Simulation summary

r2SCAN+rVV10 predicts that a neutral Zn vacancy in K2ZnH2Te (Pmmn) has a change of the net moment by a vacancy of 0.00 μB.
r²SCAN predicts that YMgO (Cmce) has a shear modulus of 23 GPa and a Young's modulus of 61 GPa.
HSE gives NaGdMg2(BF4)8 (C2/m, monoclinic) a computed band gap of 8.23 eV.
r²SCAN gives Mo7TcGe8Si8 (I4mm, tetragonal) a computed band gap of 0.00 eV.
r²SCAN gives the molybdenum technetium carbide Mo2Tc2C3 (C2/m, monoclinic) a volume of 11.6 Å³ per atom.
r²SCAN gives the (101) surface of Hf2V2Si3 (P21/c) a work function of 4.31 eV.
the study of a defect (r2SCAN, against HSE06's band edges) gives an interstitial Ne atom in reidite-type hafnium silicate a defect's formation energy in mid-gap, under the growth that favours it of 5.01 eV and an interstitial's formation energy in mid-gap, from its element of 5.01 eV.
GGA-PBEsol predicts that η-Ti3Cr3O has a net magnetic moment of 0.00 μB per atom.
r2SCAN+U gives the (2-11) surface of MgV3O6 (P1) an adsorption energy of H on an anion of -0.74 eV.
LDA against the same mixture relaxed again gives intermetallic Pd15CuBeBi7 (P1, triclinic) (compare: mixture) an energy in LDA above the mixture of its competing phases of 73 meV per atom.
G0W0@r2SCAN (with r2SCAN's spin-orbit coupling added) predicts that BiAl(BO3)2 (P-31c, trigonal) has a computed least direct gap by G0W0 with spin-orbit coupling of 5.47 eV and a computed excess of the least direct gap over the band gap by G0W0 with spin-orbit coupling of 0.16 eV.
r²SCAN gives intermetallic LiPt5Cu3 (P-3m1, trigonal) a bulk modulus of 203 GPa.
HSE gives NaY15In15AsO48 (P1, triclinic) a density of 6.38 g/cm³ and an energy above competing phases of 76 meV/atom.
HSE06+D3 predicts that AgRe8Te8Se8Cl31 (P1) has a computed least direct gap of 2.14 eV, a computed band gap with spin-orbit coupling of 2.01 eV, a density of 4.89 g/cm³ and an energy above competing phases of 16 meV/atom.
r²SCAN predicts that ordered KBa0.5Ca0.5H3 (P2_1/c, monoclinic) has a density of 2.12 g/cm³ and a cohesive energy of 2.41 eV/atom.
r2SCAN+rVV10 predicts that the lead actinium oxide Pb2Ac2O7 (Fd-3m, cubic) has a volume of 15.9 Å³ per atom.